DFT results

| crystal | space group | method | remark | magnetization M [Bohr magnetons per atom] |
|---|---|---|---|---|
| CuAlSnF7 | #1 | r²SCAN+rVV10 | the magnetic order is undecided | 0.01 |
| GeS2 (germanium disulphide) | #137 | r²SCAN+rVV10 | - | 0.00 |